When Hf substituting for Nb in NbW2Ge2Si4 (Fmm2) (1 in 4) is calculated with r2SCAN+rVV10 (remark: doubtful: it includes the strain energy of another functional's geometry), the energy of substitution is 0.24 eV.
When selenium at the phosphorus position (SeP) in Al3N2P (I-4m2, no. 119) (1/9 substitution) is calculated with PET-OMat-S (machine-learned potential), the energy of substitution is -0.15 eV.
We ran r2SCAN+rVV10 on silver at the platinum position (AgPt) (site 1 of 4) in Pt8YLa3 (Cm, no. 8) (1/24 substitution) and found that its energy of substitution is 1.59 eV.
When arsenic at the germanium position (AsGe) (site 1 of 4) in Sn2Si5Ge7 (I-4m2, no. 119) (1/14 substitution) is calculated with PBEsol, the energy of substitution is 0.47 eV.